Computed values

A neutral chlorine interstitial in Ca2NiTe4O10Cl2 (P-1) (supercell of 38 atoms) was studied in M08-HX, where its calculated energy of the lowest unoccupied state relative to the highest occupied state equals 4.397 eV, its total spin moment ms of the cell equals 3 μB and its largest local magnetic moment (spin contribution) equals 1.761 μB. Substitutional zirconium on the calcium site in CaRhGe3 (I4mm) (substitution level 1/5) was studied in DFT-r2SCAN, where its cell parameter a equals 4.334 Å, its unit-cell edge length c equals 10.12 Å, its mean dopant–neighbour distance over the 17 closest atoms equals 3.330 Å and its volume change per atom equals -1.498 %.